InMe3 adsorbed on AlN(10-10), with one NH2 on each top Al and one H on each top N (molecular adsorbate, areal density 1.08 nm⁻²) was studied in rev-vdW-DF2//r²SCAN+rVV10 (remark: not checked against measurements), where its E_ads (negative for stable adsorption) equals -0.83 eV. Within optB88-vdW//rev-vdW-DF2, N2H4 adsorbed on the (0001) surface of ruthenium precovered with 2.0 tmm per nm² (1.02 nm² cell, tmm: trimethylenemethane) (remark: the same calculation in rev-vdW-DF2 missed its lab check on clean surfaces) is found to have an adsorption energy (negative values indicate binding) of -1.30 eV and a weakening of adsorption relative to the clean surface (positive if weaker) of 0.38 eV. Within optB88-vdW//rev-vdW-DF2, Co(CO)4_ad on the CoSi(100) facet terminated by both Co and Si and already bearing Cl adatoms at an areal density of 6.8 nm⁻² (periodic surface cell of 1.17 square nanometres) (remark: the same calculation in rev-vdW-DF2 missed its lab check on clean surfaces; the surface itself rearranges; the layer rearranges into a higher form than its reference, and a lower one may exist; a pose with a barely broken bond is lower; an adsorbed state may be short-lived; it may split as it lands) is found to have an adsorption energy (negative values indicate binding) of -1.43 eV. Within HSE06-D3//r²SCAN+rVV10, N2/Ge(100)-(2×1) with OH and H on opposite ends of each dimer and every OH on the same side of the row (molecular adsorbate, areal density 0.78 nm⁻²) (remark: not checked against measurements) is found to have an E_ads (negative for stable adsorption) of -0.15 eV. Within RPBE//rev-vdW-DF2, Ir(C2H4)2(acac) adsorbed on Ir(111) precovered with 11.2 Al per nm² (1.61 nm² cell, acac: acetylacetonate) (remark: the same calculation in rev-vdW-DF2 missed its lab check on clean surfaces; the surface itself rearranges; an adsorbed state may be short-lived; the search may have missed a lower arrangement of the layer) is found to have an adsorption energy (negative values indicate binding) of -1.29 eV. Within optB88-vdW//rev-vdW-DF2, SiH4 adsorbed on Ni/Si-terminated NiSi(111) precovered with 1.9 (EtCp) per nm² (1.54 nm² cell) (remark: the same calculation in rev-vdW-DF2 missed its lab check on clean surfaces; an adsorbed state may be short-lived) is found to have an adsorption energy (negative values indicate binding) of -0.38 eV. Within rev-vdW-DF2//r²SCAN+rVV10, SiH2(NHtBu)2 adsorbed on bare MgO(100) (molecular adsorbate, areal density 0.71 nm⁻²) (remark: not checked against measurements) is found to have an E_ads (negative for stable adsorption) of -1.36 eV. Within ωB97M-V//r²SCAN+rVV10, EtNH2 adsorbed on Si(111), with one H on each top Si atom (coverage 0.87 per nm², intact) (remark: not checked against measurements) is found to have an E_ads (negative for stable adsorption) of -0.27 eV.